First-principles data

crystal & space group & system & theory & remark & total spin magnetic moment of the cell [Bohr magnetons] & maximum atom-resolved spin moment [Bohr magnetons] \\
\hline
orthorhombic CoZnSnO4 & Imma & neutral Sn-on-Co antisite defect (Sn_Co), cell size N_atoms = 28 & r2SCAN+rVV10 & doubtful: the moment doesn't fit the electron count, so bands are partly filled on this k-mesh & 7.75 & 2.460 \\
HgZn2S2Se & P3m1 & Au substituting for Hg, 1 in 4 & r2SCAN+D3(BJ)-ATM & doubtful: the moment doesn't fit the electron count, so bands are partly filled on this k-mesh & 0.777 & 0.179 \\
tetragonal K2TeI4 & I4/mmm & neutral missing I atom (V_I), cell size N_atoms = 28 & PBEsol & - & 1 & 0.345 \\
orthorhombic BeSiN2 & Pna21 & Re substituting for Si, 1 in 8 & r2SCAN+D3(BJ) & - & 1 & 0.482 \\
monoclinic Ca5MnSe6 & C2/m & Br substituting for Se (Br_Se) (site 2 of 2), substituted fraction x = 1/18 & LDA & - & 14 & 4.649 \\
tetragonal FrK2CrO4 & I-42m & neutral missing Cr atom (V_Cr), cell size N_atoms = 32 & LC-ωPBE & - & 2 & 0.367 \\
monoclinic Sr2SiCN4 & C2/m & Sb substituting for Si (Sb_Si), substituted fraction x = 1/4 & LDA & - & 0.996 & 0.207 \\
tetragonal Zn2SnSiN4 & I-4 & neutral Zn-on-Si antisite defect (Zn_Si), cell size N_atoms = 40 & r2SCAN+rVV10 & doubtful: the moment doesn't fit the electron count, so bands are partly filled on this k-mesh & 1.819 & 0.224 \\
wurtzite indium phosphide & - & Nb substituting for In (Nb_In), substituted fraction x = 1/18 & PBEsol & doubtful: the moment doesn't fit the electron count, so bands are partly filled on this k-mesh & 1.75 & 0.893 \\
spinel GeCu2O4 & I41/amd & Co substituting for Cu, 1 in 8 & optPBE-vdW & not the ground state; doubtful: the moment doesn't fit the electron count, so bands are partly filled on this k-mesh & 9.89 & 2.614 \\
tetragonal Cs3Au2I & P4/mmm & neutral missing Au atom (V_Au), cell size N_atoms = 24 & MS-B86bl & - & 0.904 & 0.009 \\
KBa2TlI6 & R3 & Cs substituting for Ba (site 1 of 2), 1 in 8 & WC & - & 1 & 0.194 \\